First-principles data

Calculations on the band of the Si-O stretch of OH bonded to Si (mixed with the motion of the slab's own bonds; 2 modes per cell) at the reacting site after the step O-H* + Si(nPr)Cl3 → O-SiCl3* + C3H8 on α-cristobalite SiO2(101) surface with 4.9 single silanol groups per nm² (1.6 nm² cell) with r²SCAN+rVV10 (remark: such values missed their lab check in r2SCAN+rVV10; the product may have lower forms) yield a harmonic wavenumber of the band's lowest mode of 953 cm-1, a harmonic wavenumber of the band's highest mode of 979 cm-1, a harmonic wavenumber (as seen by a field normal to the surface) of 963 cm-1 and a harmonic wavenumber (as seen by a field parallel to the surface) of 974 cm-1.

Calculations on the band of the bend of SnH bonded to three Si (2 modes per cell) at the reacting site before the step H* + H* → H2(g) (at the two atoms of one dimer (Si-H and Sn-H)) on otherwise clean Si(001)-2×1 (2.4 nm² cell) with r²SCAN+rVV10 yield a harmonic wavenumber of the band's lowest mode of 452 cm-1 and a harmonic wavenumber of the band's highest mode of 463 cm-1.